{"formula": "clean Co(0001)", "case": "reaction Ru(EtCp)2 → C14H17Ru* + H* (by C-H scission; Ru(EtCp)2 = bis(ethylcyclopentadienyl)ruthenium) at a full inhibitor layer of aniline (bound by aniline → C6H6N* + ½ H2; 2.0 per nm²), slab cell with a surface area of 1.47 nm²", "xc": "r2SCAN+rVV10", "remark": "the inhibitors move aside, over an unknown barrier", "QTAIM charge of the reacting Co atom at the transition state [e]": 0.09, "QTAIM charge of the reacting C atom at the transition state [e]": -0.27, "QTAIM charge of the reacting H atom at the transition state [e]": -0.10}